Computed values

| formula | space group | system | method | theoretical band gap [eV] | experimental value |
|---|---|---|---|---|---|
| AsGeSe | Pnna, no. 52 | atomically thin sheet, 2 layers | r2SCAN+rVV10 | 1.96 | - |
| O2Ti(B) | - | (1 0 0) surface plane, 17.6 Å film | GGA-PBE | 2.74 | TiO2 (TiO2 (B), C2/m): band gap = 3.0 eV (n-type) |